Calculated properties

Q: What does SevenNet-l3i5 (machine-learned potential) give for Ni4 Pd3 Pt1 (I4/mmm) (ε_biax = -1.5% in the (001) plane)?
A: The total energy per atom referenced to zero strain is 3.361 meV atom⁻¹ and the mean in-plane stress σ∥ (positive = tensile) is -2.793 GPa.

Q: What does DFT (PBEsol) give for A15 V3Sn (Pm-3n) (-0.5% biaxial strain in the (111) plane)?
A: The total energy per atom referenced to zero strain is -0.016 meV atom⁻¹ and the mean in-plane stress σ∥ (positive = tensile) is 0.019 GPa.

Q: What does DFT (PBEsol) give for L12 PdCu3 (Pm-3m) (under uniaxial strain of +0.75% in the [110] direction)?
A: The total energy per atom referenced to zero strain is 0.316 meV atom⁻¹ and the σ (uniaxial, tension positive) is 1.224 GPa.

Task: estimate the PET-OMat-S (machine-learned potential) result for Cu1 Hf4 Mn1 (P4/mmm) (under uniaxial strain of -1% in the [100] direction).
Answer: total energy per atom referenced to zero strain 0.939 meV atom⁻¹ and σ (uniaxial, tension positive) -1.623 GPa

Task: estimate the DFT (PBEsol) result for Bi2SbS2 (C2/m) (+4.5% biaxial strain in the (001) plane, other dimensions held).
Answer: total energy per atom referenced to zero strain 20.36 meV atom⁻¹ and mean in-plane stress σ∥ (positive = tensile) 2.583 GPa

Task: estimate the DFT (PBEsol) result for tetragonal perovskite KNbO3 (ε_biax = +1% in the (110) plane).
Answer: total energy per atom referenced to zero strain 1.712 meV atom⁻¹ and mean in-plane stress σ∥ (positive = tensile) 2.376 GPa

Q: What does SevenNet-0 (machine-learned potential) give for Ca1 O12 Zn7 (Im-3) (ε_biax = +2% in the (001) plane)?
A: The total energy per atom referenced to zero strain is 1.991 meV atom⁻¹ and the mean in-plane stress σ∥ (positive = tensile) is 1.469 GPa.

Task: estimate the EAM (force field) result for Co3Pt2 (P-3m1) (+0.75% biaxial strain in the (0001) plane).
Answer: total energy per atom referenced to zero strain 1.420 meV atom⁻¹ and mean in-plane stress σ∥ (positive = tensile) 2.356 GPa

Q: What does DFT (r2SCAN) give for L12 TiPd3 (biaxially strained by +2.4% in the (111) plane, cell otherwise fixed)?
A: The total energy per atom referenced to zero strain is 23.09 meV atom⁻¹ and the mean in-plane stress σ∥ (positive = tensile) is 9.747 GPa.

Q: What does DFT (PBEsol) give for Fe5 Pd4 Ru1 (Cmmm) (biaxially strained by -3% in the (100) plane, cell otherwise fixed) (remark: doubtful)?
A: The total energy per atom referenced to zero strain is 36.26 meV atom⁻¹.

Q: What does SevenNet-l3i5 (machine-learned potential) give for Ge2 Ni3 Si2 Zr1 (Pm) ([010]–[100] shear strain: +3.6%)?
A: The total energy per atom referenced to zero strain is 2.717 meV atom⁻¹ and the shear stress τ is 1.651 GPa.

Task: estimate the DFT (PBEsol) result for Mn1 Te1 (F-43m) (ε_biax = -1.5% in the (111) plane).
Answer: total energy per atom referenced to zero strain 2.378 meV atom⁻¹ and mean in-plane stress σ∥ (positive = tensile) -0.776 GPa